intermetallic LaRuSn3 (Pm-3n)
functional: r²SCAN
ωp: 1.83 eV
Fermi velocity vF (rms): 2.31 ×10⁵ m/s
ρλ: 37.0 ×10⁻¹⁶ Ω m²

intermetallic MnFe3Co8Ga4 (R-3m)
functional: r²SCAN
zz component of the Mn electric-field-gradient tensor in its principal axis system: -0.05 ×10²¹ V/m²
asymmetry parameter of the electric field gradient at Mn: 0.00
magnitude of e²qQ/h at the Mn site: 0.436 MHz
highest ν_NQR(Mn): 0.131 MHz

BaAgAmS3 (barium silver americium sulfide) (C2/m)
functional: r²SCAN+rVV10
cell volume per atom: 24.9 Å3/atom

LaY2Te3 (P-3m1)
functional: r²SCAN+rVV10
average Bader volume of La: 24.9 Å^3
average Bader volume of Y: 17.3 Å^3
average Bader volume of Te: 41.1 Å^3

(C2H6OS)(CHBr3) (Cc)
functional: r²SCAN+rVV10
single-crystal elastic constant C46: 1.5 GPa

KCdCoCl5 (potassium cadmium cobalt chloride) (C2/c)
functional: r²SCAN+U+rVV10
formation enthalpy: -1.45 eV/atom

La3Ir2Cu2Si4 (lanthanum iridium copper silicide) (Immm)
functional: r²SCAN
average Bader charge of La: 1.52 e
average Bader charge of Ir: -1.41 e
average Bader charge of Cu: -0.60 e
average Bader charge of Si: -0.14 e

LiAcAgGe2 (lithium actinium silver germanide) (I-4m2)
functional: r²SCAN
mean ε2 over 800–2500 nm (interband only, no Drude term): 19